| Crystal | Space group | System | Theory | Remark | Formation energy E_f [eV] |
|---|---|---|---|---|---|
| Sr2CoWO6 | P21/c | neutral W-on-Co antisite, 40-atom cell, from the pure elements | DFT-r2SCAN | doubtful: the cell isn't fully relaxed | 0.23 |
| Ba2GeBi5 | I4mm | neutral Bi vacancy (5-fold site), 32-atom cell, from the pure elements | DFT-HSE06 | doubtful: it includes the strain energy of another functional's geometry | 0.42 |
| monoclinic Zr3V2C5 | C2/m | Va_Zr^0 (site 2 of 2), 30-atom cell, from the pure elements | MACE-MPA-0 (machine-learned potential) | - | 6.32 |
| CaPb2SnTe4 | P2/m | neutral Sn-on-Te antisite (next to 1 Ca, 3 Pb and 2 Sn), 32-atom cell, from the pure elements | DFT-PBEsol | doubtful | 2.04 |
| trigonal CaIrSn | P31m | Va_Ir^0 (next to 6 Ca and 3 Sn), 27-atom cell, from the pure elements | rev-vdW-DF2 | doubtful: it includes the strain energy of another functional's geometry | 0.23 |
| rhombohedral MgZn5S5Se | R3m | Va_S^0 (site 4 of 5), 36-atom cell, from the pure elements | SCAN+rVV10 | doubtful: it includes the strain energy of another functional's geometry | 4.57 |
| OsSi | Pm-3m | neutral Si vacancy, 32-atom cell, Si-rich | vdW-DF-cx | doubtful: it includes the strain energy of another functional's geometry | 2.00 |
| monoclinic K3NaZn2Sn2 | Pm | Zn_Na^0, 32-atom cell, from the pure elements | vdW-DF2 | doubtful: it includes the strain energy of another functional's geometry | 0.94 |
| orthorhombic ordered Ba0.5Ca0.5Pd5 | Pmmm | Ba_i^0, 24-atom cell, from the pure elements | revTPSS | doubtful: it includes the strain energy of another functional's geometry | 1.30 |
| tetragonal Rb2NaZrOF5 | I4mm | Na_Rb^0, 30-atom cell, from the pure elements | PET-OMat-S (machine-learned potential) | - | 0.55 |
| U3Ru2NiAl3 | P31m | neutral Ru-on-U antisite, 27-atom cell, from the pure elements | DFT-PBEsol | - | -0.05 |
| tetragonal Ca2Pt4Zn3Sn | P-4m2 | Va_Ca^0, 30-atom cell, from the pure elements | DFT-HSE06 | doubtful: it includes the strain energy of another functional's geometry | 3.70 |
| trigonal Ni2ZnAl2 | P-3m1 | Va_Al^0, 30-atom cell, from the pure elements | SevenNet-l3i5 (machine-learned potential) | - | 2.73 |
| trigonal SrAuSi | P3m1 | Va_Au^0, 54-atom cell, from the pure elements | vdW-DF3-opt1 | doubtful: it includes the strain energy of another functional's geometry | 2.33 |
| YTi2Rh2 | I4/mmm | neutral Y vacancy, 25-atom cell, from the pure elements | DFT-r2SCAN | - | 3.68 |
| hexagonal Ni2Cu7 | P-62m | Va_Cu^0 (11-fold site), 27-atom cell, Ni-rich | MACE-MPA-0 (machine-learned potential) | - | 0.85 |
| tetragonal RuRh2Al3 | P4/mmm | B_i^0, 24-atom cell, from the pure elements | TM | doubtful: it includes the strain energy of another functional's geometry | 2.15 |
| Ca2Ni4InSb3 | P-4m2 | neutral Ca vacancy, 30-atom cell, from the pure elements | r2SCAN+rVV10 | - | 3.48 |
| rhombohedral MgIrZn2O6 | R3 | Va_Ir^0, 40-atom cell, from the pure elements | DFT-HSE06 | doubtful: it includes the strain energy of another functional's geometry | 9.41 |
| monoclinic K2CdPbO4 | P2/m | Va_Pb^0, 32-atom cell, from the pure elements | DFT-HSE06 | doubtful: it includes the strain energy of another functional's geometry | 9.07 |
| hexagonal V2SiN2S2 | P-6m2 | Si_i^0, 28-atom cell, from the pure elements | DFT-r2SCAN | doubtful | 7.61 |
| CsKIn2I4 | P2/m | neutral K-on-In antisite (site 2 of 2), 32-atom cell, from the pure elements | DFT-HSE06 | doubtful: it includes the strain energy of another functional's geometry | -2.27 |
| hexagonal Ca2RhIn3 | P6_3/mmc | In_i^0, 36-atom cell, from the pure elements | DFT-r2SCAN | doubtful: a label or description may not fit the structure that was computed | 1.67 |
| Ge3Si4 | I-4m2 | neutral Ge vacancy (site 4 of 4), 28-atom cell, Ge-rich | DFT (LDA) | doubtful: it includes the strain energy of another functional's geometry | 3.55 |